| compound | case | functional | remark | result |
|---|---|---|---|---|
| amorphous Ga₂O₃ | Ga atom (bonded to 4 O; 3.66 Å from the defect) at an O vacancy holding one H (charge +1; as H on metal; the missing O was bonded to 3 Ga; nearest metals Ga at 1.9 Å, Ga at 2.2 Å, Ga at 2.3 Å, Ga at 3.3 Å and Ga at 3.7 Å) | HSE06 on r²SCAN geometries | such values missed their lab check; a learned potential made the glass; the sign means little, as η is near 1 | C_Q(⁷¹Ga) 17.5 MHz |
| monoclinic hafnium dioxide | Moᵢ, charge -3, spin 1/2, about C1 symmetry, nucleus: O with 3 Hf at 2.01 to 2.14 Å, 3.1 Å from the atom with the most spin | HSE06 | this charge is never the stable one | isotropic ¹⁷O hyperfine constant A_iso -19.0 MHz; ¹⁷O anisotropic HFCC A_aniso (A∥ = A_iso + 2A_aniso) -5.45 MHz; nuclear quadrupole coupling constant of ¹⁷O 1.13 MHz; asymmetry of the EFG tensor 0.83; N↑ − N↓ in the atom's Voronoi cell 0.054 electrons; N_s↑ − N_s↓ in the atom's PAW sphere 0.002 electrons |
| gaseous In(NMe2)3 | name: tris(dimethylamido)indium | binary-encounter-Bethe (BEB) theory on Hartree-Fock orbitals with an ωB97M-V threshold | not checked against measurements | total electron impact ionisation cross-section at 8 eV 0.187 Å²; total electron impact ionisation cross-section at 10 eV 1.13 Å²; total electron impact ionisation cross-section at 12 eV 2.25 Å²; total electron impact ionisation cross-section at 15 eV 4.48 Å²; total electron impact ionisation cross-section at 20 eV 10.0 Å²; total electron impact ionisation cross-section at 30 eV 18.5 Å² |
| 6-atom Au cluster on a single sheet of h-BN | no reaction with the surface | r²SCAN+rVV10 | this method missed its lab check | energy of the heaped or upright form less the flat-lying form 0.12 eV |